First-principles data

When the reaction O-H* + Hf(NMe2)4 → O-Hf(NMe2)3* + HNMe2 (Hf(NMe2)4 = tetrakis(dimethylamido)hafnium) at a full inhibitor layer of (dimethylamino)dimethyl(3,3,3-trifluoropropyl)silane (bound by SiMe2(C2H4CF3)(NMe2) + H* → SiC5H10F3* + C2H7N; 1.7 per nm²), less one molecule per cell, on amorphous HfO2 with 6.7 OH/nm² (supercell area 1.19 nm², p_gas = 10 Pa) is calculated with transition-state theory on HSE06-D3(BJ)//r2SCAN+rVV10 (remark: not checked against measurements; from a constrained structure, not a true saddle; one patch of a glass that a learned potential made; the true top may be higher; with estimated vibrations), the log10 of the surface reaction rate constant relative to the adsorbed state, k in s⁻¹, T = 250 °C is 9.4 and the log10 γ (γ = reaction probability per collision) at 250 °C is -0.1.

We ran transition-state theory on rev-vdW-DF2//r2SCAN+rVV10 on the reaction MoCl5 → MoCl4* + Cl* at a full inhibitor layer of methanesulfonic acid (bound by MeSO3H → CH3SO3* + ½ H2; 5.6 per nm²) on bare (100) face of TiN (supercell area 1.78 nm², p_gas = 10 Pa) (remark: not checked against measurements; from a constrained structure, not a true saddle; the adsorbed precursor is ionized, so this holds only at about one per cell; with estimated vibrations) and found that its log10 of the surface reaction rate constant relative to the adsorbed state, k in s⁻¹, T = 400 °C is -23.2.